DFT results

Within harmonic transition-state theory on rev-vdW-DF2, the reaction AlH2* → AlH* + H* on Al/Co-terminated CoAl(110) (remark: this method missed its lab check on barriers) is found to have a log10 k_b (s⁻¹ per site, unit coverages) at 300 °C of 11.9.
the reaction CH2C* → CHC* + H* on Si-terminated tetragonal MoSi2(112) was studied in harmonic transition-state theory on rev-vdW-DF2 (remark: this method missed its lab check on barriers), where its log10 k_b (s⁻¹ per site, unit coverages) at 300 °C equals -0.3.
Within harmonic transition-state theory on optB88-vdW//rev-vdW-DF2, the elementary step *Si₃H₈ → *SiH₃SiH₂SiH₂ + *H on the Ni/Si-terminated (010) facet of NiSi in the cell setting with b < a < c (remark: the same calculation in rev-vdW-DF2 missed its lab check on barriers; the barrier may be too low, as DFT didn't follow the whole path) is found to have a log10 k_b (s⁻¹ per site, unit coverages) at 300 °C of 7.7 and a log10 of the reaction probability per gas-surface collision at 300 °C of 0.0.
Within harmonic transition-state theory on rev-vdW-DF2, Ti(CH₃)₂* + H* → Ti(CH₃)* + CH₄* on TiN(100) (N/Ti termination) (remark: this method missed its lab check on barriers; only an estimate, as no saddle converged) is found to have a log10 k_b (s⁻¹ per site, unit coverages) at 300 °C of 12.2.
the reaction RuO3(OH)* → RuO4* + H* on Al-terminated RuAl(100) was studied in harmonic transition-state theory on rev-vdW-DF2 (remark: this method missed its lab check on barriers; the surface itself rearranges), where its log10 k_b (s⁻¹ per site, unit coverages) at 300 °C equals 3.6.
Within harmonic transition-state theory on rev-vdW-DF2, SiBr₃I* → SiBr₃* + I* on the Si-terminated TaSi₂(10-12) surface (remark: this method missed its lab check on barriers; the surface itself rearranges) is found to have a log10 k_b (s⁻¹ per site, unit coverages) at 300 °C of -2.8.
the reaction H2O* + O* → 2 OH* on Co(0001) was studied in harmonic transition-state theory on rev-vdW-DF2 (remark: this method missed its lab check on barriers), where its log10 k_b (s⁻¹ per site, unit coverages) at 300 °C equals 8.1.
Within harmonic transition-state theory on rev-vdW-DF2, the reaction HCOOH* → COOH* + H* on Mo(110) precovered with 6.2 O per nm² (1.12 nm² cell) (remark: this method missed its lab check on clean surfaces' barriers; the barrier may be too high, as the path starts above the reactants' lowest state; the layer rearranges into a higher form than its reference, and a lower one may exist) is found to have a log10 k_b (s⁻¹ per site, unit coverages) at 300 °C of 5.6.
Within harmonic transition-state theory on optB88-vdW//rev-vdW-DF2, the TiF₂(a) → TiF(a) + F(a) step on the C49-TiSi₂(021) slab terminated by Si (bulk cell with a < c < b) (remark: the same calculation in rev-vdW-DF2 missed its lab check on barriers) is found to have a log10 k_b (s⁻¹ per site, unit coverages) at 300 °C of 8.2.
Within harmonic transition-state theory on RPBE//rev-vdW-DF2, the WF₆ + Si → WF₅ + SiF reaction with all species adsorbed on W(110) is found to have a log10 k_b (s⁻¹ per site, unit coverages) at 300 °C of -9.1.
the reaction Al(C2H5)3* + TiF4* → Al(C2H5)3F* + TiF3* on Al-terminated γ-TiAl(110) was studied in harmonic transition-state theory on optB88-vdW//rev-vdW-DF2 (remark: the same calculation in rev-vdW-DF2 missed its lab check on barriers; a lower minimum than the products' lies just after the saddle; only an estimate, as no saddle converged), where its log10 k_b (s⁻¹ per site, unit coverages) at 300 °C equals 8.6.
Within harmonic transition-state theory on optB88-vdW//rev-vdW-DF2, *O₃ → *O₂ + *O on Ir(111) predosed with oxygen to 9.7 atoms nm⁻² (A = 1.03 nm²) (remark: the same calculation in rev-vdW-DF2 missed its lab check on clean surfaces' barriers; the layer rearranges into a higher form than its reference, and a lower one may exist; the search may have missed a lower arrangement of the layer; the barrier may be too low, as DFT didn't follow the whole path) is found to have a log10 k_b (s⁻¹ per site, unit coverages) at 300 °C of 4.9 and a log10 of the unblocked reaction probability per gas-surface encounter at 300 °C (no blocking by the layer) of 0.0.
Cl loss from adsorbed cyclo[C(CH₃)(SiCl₂)CHCHCHCH] to give adsorbed cyclo[C(CH₃)(SiCl)CHCHCHCH] and adsorbed Cl on Sc/Si-terminated ScSi(010) (axes ordered c < a < b) was studied in harmonic transition-state theory on rev-vdW-DF2 (remark: this method missed its lab check on barriers; the program warned about an electronic state; a lower minimum than the products' lies just after the saddle), where its log10 k_b (s⁻¹ per site, unit coverages) at 300 °C equals 12.2.
acetylacetonate release SiH₃OC(CH₃)(CHC(CH₃)(O))* → acac* + SiH₃* on mixed Co/Si-terminated CoSi(100) (acac: acetylacetonate) was studied in harmonic transition-state theory on rev-vdW-DF2 (remark: this method missed its lab check on barriers; it probably has a faster way to split), where its log10 k_b (s⁻¹ per site, unit coverages) at 300 °C equals 4.0 and its log10 of the reaction probability per gas-surface collision at 300 °C equals 0.0.
Zn(C₂H₅)(a) + RhF₆(a) → Zn(C₂H₅)F(a) + RhF₅(a) on a Rh(111) surface was studied in harmonic transition-state theory on rev-vdW-DF2 (remark: this method missed its lab check on barriers; the saddle is only one stage's, and another may be higher; a lower minimum than the products' lies just after the saddle; DFT didn't follow the whole path), where its log10 k_b (s⁻¹ per site, unit coverages) at 300 °C equals 1.3.
the reaction SiH4* → SiH3* + H* on Ni-terminated δ-Ni2Si(100) (axes b < a < c) precovered with 1.9 (EtCp) per nm² (1.57 nm² cell) was studied in harmonic transition-state theory on optB88-vdW//rev-vdW-DF2 (remark: the same calculation in rev-vdW-DF2 missed its lab check on clean surfaces' barriers), where its log10 k_b (s⁻¹ per site, unit coverages) at 300 °C equals 13.1 and its log10 of the unblocked reaction probability per gas-surface encounter at 300 °C (no blocking by the layer) equals 0.0.
the dissociation of adsorbed BHCl into adsorbed BCl and H on Ni(111) was studied in harmonic transition-state theory on optB88-vdW//rev-vdW-DF2 (remark: the same calculation in rev-vdW-DF2 missed its lab check on barriers), where its log10 k_b (s⁻¹ per site, unit coverages) at 300 °C equals 9.5.
Within harmonic transition-state theory on optB88-vdW//rev-vdW-DF2, Al(CH₃)₂Cl* + TiCl₄* → Al(CH₃)₂Cl₂* + TiCl₃* on Al₃Ti(110) (Al termination) (remark: the same calculation in rev-vdW-DF2 missed its lab check on barriers; close to its periodic image, so may depend on the cell's size) is found to have a log10 k_b (s⁻¹ per site, unit coverages) at 300 °C of 3.8.
*CO₂ → *CO + *O on Ru(0001) predosed with oxygen to 5.9 atoms nm⁻² (A = 1.02 nm²) was studied in harmonic transition-state theory on RPBE//rev-vdW-DF2 (remark: the barrier may be too high, as the path starts above the reactants' lowest state), where its log10 k_b (s⁻¹ per site, unit coverages) at 300 °C equals -1.0 and its log10 of the unblocked reaction probability per gas-surface encounter at 300 °C (no blocking by the layer) equals -14.8.
the elementary step *SiI₃N(C(CH₃)(NCH(CH₃)₂))(CH(CH₃)₂) → *SiI₃ + *iPr-amd on the Si termination of CoSi₂(111) (iPr-amd: N,N'-diisopropylacetamidinate) was studied in harmonic transition-state theory on RPBE//rev-vdW-DF2, where its log10 k_b (s⁻¹ per site, unit coverages) at 300 °C equals -12.0 and its log10 of the reaction probability per gas-surface collision at 300 °C equals -33.2.
CH₃I* → CH₃* + I* on Hf/N-terminated HfN(100) was studied in harmonic transition-state theory on RPBE//rev-vdW-DF2 (remark: the program warned about an electronic state; no saddle, as the path falls straight to the products; a reactant or product has no intact minimum), where its log10 k_b (s⁻¹ per site, unit coverages) at 300 °C equals -11.4.
Within harmonic transition-state theory on rev-vdW-DF2, the reaction AlCpI2* → AlI2* + (Cp)* on Al-terminated θ-CuAl2(001) (remark: this method missed its lab check on barriers) is found to have a log10 k_b (s⁻¹ per site, unit coverages) at 300 °C of 6.8 and a log10 of the reaction probability per gas-surface collision at 300 °C of 0.0.
the reaction Si2H6* → 2 SiH3* on Si-terminated ZrSi2(021) (axes c < a < b) was studied in harmonic transition-state theory on RPBE//rev-vdW-DF2 (remark: DFT didn't follow the whole path), where its log10 k_b (s⁻¹ per site, unit coverages) at 300 °C equals -2.4 and its log10 of the reaction probability per gas-surface collision at 300 °C equals -7.5.
Within harmonic transition-state theory on RPBE//rev-vdW-DF2, the reaction Al(CH3)3F* → Al(CH3)2F* + CH3* on Al/Ir-terminated IrAl(110) (remark: no saddle was found on the path) is found to have a log10 k_b (s⁻¹ per site, unit coverages) at 300 °C of 6.1.